DFT results

| Compound | System | Theory | Remark | Migration barrier of the interstitial H (along [2-1-10]) [eV] | Migration barrier of the interstitial H (along [01-10]) [eV] |
|---|---|---|---|---|---|
| interphase-boundary diffusion of H along coincidence-matched Ru(0001)/N-terminated TiN(111) | lattices matched 16:13 by surface cells, in-plane rotation 13.9°, TiN lattice strained to fit by 0.3% and 0.3% | DFT-PBEsol | the same calculation in r2SCAN missed its lab check; an idealized interface | 0.70 | 0.70 |